Calculated properties

Fm-3m NdS(100) on I4/mmm In(101)
functional: r2SCAN+rVV10
separation work: 1.02 J m⁻²
shortest nearest-neighbor distance across the interface: 3.28 angstrom
Φ(film) − Φ(substrate): -1.62 eV

Ta₅Ge₃(101)/silver(III) oxide (010) interface
functional: r2SCAN+rVV10
remark: this method failed a lab check: work of separation
separation work: 9.22 J m⁻²

scandium arsenide (100)/strontium orthotitanate (001) interface
functional: r2SCAN+rVV10
remark: this method failed a lab check: work of separation
separation work: 1.58 J m⁻²

platinum diselenide (0001)/yttrium scandate (110) interface
functional: r2SCAN+rVV10
remark: this method failed a lab check: work of separation
separation work: 0.365 J m⁻²

zirconium ditelluride (0001)/Sr₄As₂O(001) interface
functional: r2SCAN+rVV10
remark: this method failed a lab check: work of separation
separation work: 0.611 J m⁻²

Fm-3m Cu(100) on Pa-3 PdSb2(100)
functional: r2SCAN+rVV10
separation work: 1.89 J m⁻²
shortest nearest-neighbor distance across the interface: 2.42 angstrom
Φ(film) − Φ(substrate): -0.0421 eV

aluminum fluoride (011̄2)/zinc metavanadate (001) interface
functional: r2SCAN+rVV10
separation work: 1.32 J m⁻²
shortest nearest-neighbor distance across the interface: 1.84 angstrom
interface dipole potential step ΔV: 3.46 eV

Sb₂Te(0001)/Nb₃Si(100) interface
functional: r2SCAN+rVV10
separation work: 2.18 J m⁻²
shortest nearest-neighbor distance across the interface: 2.71 angstrom
Φ(film) − Φ(substrate): 0.652 eV

ScPt₃(100)/copper(100) interface
functional: r2SCAN+rVV10
separation work: 3.57 J m⁻²
shortest nearest-neighbor distance across the interface: 2.44 angstrom
Φ(film) − Φ(substrate): 0.684 eV

molybdenum phosphide (101̄1)/copper(110) interface, fit 4
functional: r2SCAN+rVV10
separation work: 3.10 J m⁻²
shortest nearest-neighbor distance across the interface: 2.27 angstrom
Φ(film) − Φ(substrate): -0.295 eV

Cmcm VB(010) on F-43m AlP(110)
functional: r2SCAN+rVV10
remark: this method failed a lab check: work of separation
separation work: 3.02 J m⁻²

P-3m1 Ge2Sb2Te5(0001) on Fm-3m HfO2(111)
functional: r2SCAN+rVV10
separation work: 0.316 J m⁻²
shortest nearest-neighbor distance across the interface: 3.29 angstrom
interface dipole potential step ΔV: -0.0356 eV

ruthenium(101̄1)/tristrontium silicate (110) interface
functional: r2SCAN+rVV10
remark: this method failed a lab check: work of separation
separation work: 1.17 J m⁻²

SrBi₂O₄(100)/lithium fluoride (100) interface
functional: r2SCAN+rVV10
separation work: 0.244 J m⁻²
shortest nearest-neighbor distance across the interface: 2.35 angstrom
interface dipole potential step ΔV: -0.0963 eV

xenon(110)/RuAl₂(111) interface
functional: r2SCAN+rVV10
separation work: 0.108 J m⁻²
shortest nearest-neighbor distance across the interface: 4.10 angstrom
interface dipole potential step ΔV: -0.147 eV

I41/amd WB(001) on P-1 In4Sn3O12(01-1)
functional: r2SCAN+rVV10
remark: this method failed a lab check: work of separation
separation work: 2.16 J m⁻²

monoclinic molybdenum dioxide (101̄)/calcium monophosphide (101̄0) interface
functional: r2SCAN+rVV10
remark: this method failed a lab check: work of separation
separation work: 1.84 J m⁻²

BL BaPSe₃
functional: r2SCAN+rVV10
remark: this method failed a lab check: work of separation
interfacial work of separation: 0.332 J m⁻²

calcium hexafluoroplatinate (011̄2)/copper gallium sulfide (101) interface
functional: r2SCAN+rVV10
separation work: 0.503 J m⁻²
shortest nearest-neighbor distance across the interface: 1.99 angstrom
interface dipole potential step ΔV: 0.216 eV

gadolinium tantalate (001)/strontium titanate (110) interface
functional: r2SCAN+rVV10
separation work: 1.74 J m⁻²
shortest nearest-neighbor distance across the interface: 2.06 angstrom
interface dipole potential step ΔV: 0.674 eV

CuBSe₂(110)/indium monosulfide (010) interface
functional: r2SCAN+rVV10
separation work: 0.463 J m⁻²
shortest nearest-neighbor distance across the interface: 1.88 angstrom
interface dipole potential step ΔV: -1.12 eV

tantalum disilicide (0001)/magnesium(0001) interface
functional: r2SCAN+rVV10
separation work: 2.14 J m⁻²
shortest nearest-neighbor distance across the interface: 2.56 angstrom
Φ(film) − Φ(substrate): 0.467 eV

tungsten diboride (0001)/vanadium pentoxide (001) interface
functional: r2SCAN+rVV10
remark: this method failed a lab check: work of separation
separation work: 3.25 J m⁻²

scandium monosulfide (100)/BaB₂Se₆(001) interface
functional: r2SCAN+rVV10
remark: this method failed a lab check: work of separation
separation work: 0.786 J m⁻²

I4/mcm TlInTe2(110) on P63/mmc MoTe2(0001)
functional: r2SCAN+rVV10
separation work: 0.268 J m⁻²
shortest nearest-neighbor distance across the interface: 3.73 angstrom
interface dipole potential step ΔV: -0.108 eV

gold(III) oxide (010)/yttrium orthoaluminate (100) interface, fit 2
functional: r2SCAN+rVV10
separation work: 2.37 J m⁻²
shortest nearest-neighbor distance across the interface: 2.00 angstrom
interface dipole potential step ΔV: 0.377 eV

P4/nmm HfSiS(001) on R3m GeTe(11-20)
functional: r2SCAN+rVV10
remark: this method failed a lab check: work of separation
separation work: 0.346 J m⁻²

neodymium oxysulfide (0001)/InGaO₃(0001) interface
functional: r2SCAN+rVV10
separation work: 1.18 J m⁻²
shortest nearest-neighbor distance across the interface: 1.93 angstrom
interface dipole potential step ΔV: -0.881 eV

RbTmS₂(0001)/silver aluminum selenide (101) interface
functional: r2SCAN+rVV10
separation work: 0.213 J m⁻²
shortest nearest-neighbor distance across the interface: 3.37 angstrom
interface dipole potential step ΔV: -2.36 eV

Fm-3m CaO(100) on P63mc GaN(11-20)
functional: r2SCAN+rVV10
separation work: 0.876 J m⁻²
shortest nearest-neighbor distance across the interface: 1.97 angstrom
interface dipole potential step ΔV: -2.12 eV

cesium bromide (110)/InGaO₃(0001) interface, fit 2
functional: r2SCAN+rVV10
separation work: 0.345 J m⁻²
shortest nearest-neighbor distance across the interface: 2.45 angstrom
interface dipole potential step ΔV: -1.55 eV

antimony selenide (100)/HoAuSn(110) interface
functional: r2SCAN+rVV10
separation work: 1.42 J m⁻²
shortest nearest-neighbor distance across the interface: 2.66 angstrom
interface dipole potential step ΔV: 0.494 eV